Task: estimate the r²SCAN with HSE06 band edges result for a vacant antimony site (Vac$_{Sb}$) in IrSbS (space group Pbca) (remark: further charges may be stable).
Answer: acceptor ionization energy (0/−) 1.11 eV, (0/−) thermodynamic transition level below the conduction band edge 0.97 eV, (−/2−) thermodynamic transition level above the valence band edge 1.52 eV and (−/2−) thermodynamic transition level below the conduction band edge 0.56 eV